DFT results

the Boltzmann equation for a metal (on r²SCAN's electron-phonon coupling, with PBEsol's spin-orbit correction) predicts that K2 Pd2 Sn1 (P-3m1, no. 164) has a r2SCAN electron mean free path at 300 K, including any spin-orbit correction of 7.8 nm, a resistivity due to electron-phonon scattering at 300 K of 30.94 μΩ cm, a line resistivity at 8 nm linewidth and 300 K (square cross-section, r2SCAN with any spin-orbit coupling correction) of 34.7 μΩ cm, a Drude momentum relaxation time of electrons at 300 K in r2SCAN, with any spin-orbit coupling correction included of 9.8 fs, a ρ_max/ρ_min over directions (r2SCAN, SOC-corrected where applicable) of 4.60 and a ρph(300 K) along the best-conducting direction (r2SCAN, SOC-corrected where applicable) of 22.87 μΩ cm. r²SCAN+rVV10, at 300 K with vibrations gives Mg2 S3 Zn1 (Cmc21, no. 36) an equilibrium volume at 300 K (r2SCAN + phonons) of 21.60 Å³/atom. DFT-r2SCAN gives the Ag1 Al1 S4 Zn2 (110) surface (I-42m, no. 121) a surface energy per unit area of 0.6 J/m2. DFT-r2SCAN predicts that defect chalcopyrite ZnGa2S4 (I-4) has a lattice thermal conductivity along the a axis at 300 K from the Boltzmann transport equation with r2SCAN of 13.72 W m⁻¹ K⁻¹, a b-axis κl at T = 300 K obtained by solving the BTE with the r²SCAN functional of 13.72 W m⁻¹ K⁻¹, a c-axis lattice thermal conductivity at 300 K from the Boltzmann transport equation with r2SCAN of 18.26 W m⁻¹ K⁻¹, a Λ at κ_cum/κL = 0.5 (r2SCAN phonon BTE, 300 K) of 179.1 nm, a κL (avg., isotopically pure, 300 K, r2SCAN-BTE) of 15.75 W m⁻¹ K⁻¹ and a Γ_4ph/Γ_total of heat-carrying phonons at 300 K (r2SCAN, BTE) of 7.4 %. DFT-r2SCAN gives the melilite-type Sr2MgGe2O7 (101) surface a surface energy per unit area of 1.0 J/m2. DFT-r2SCAN gives Li3 Mg1 Ni4 O8 (R-3m, no. 166) a B0 of 160 GPa. DFT-r2SCAN gives the Na2 O3 Zn2 (11-3) surface (P21/c, no. 14) a surface energy per unit area of 0.8 J/m2. r²SCAN+D4 predicts that the I2 Sc2 Te1 (0001) surface (R-3m, no. 166) has a surface energy per unit area of 0.1 J/m2.